DFT results

formula  system  method  remark  formation energy referenced to gas-phase SiH4 and H2 [eV]
SiH3SiH2SiH2 on Ru/Si-terminated CsCl-type RuSi(110) precovered with 12.3 O atoms per square nanometre  simulation cell of 0.97 nm² in the surface plane  rev-vdW-DF2  this method missed its lab check on clean surfaces; the surface itself rearranges; the layer rearranges into a lower form than its reference; the search may have missed a lower arrangement of the layer; may include a further rebuilding of the surface  -0.22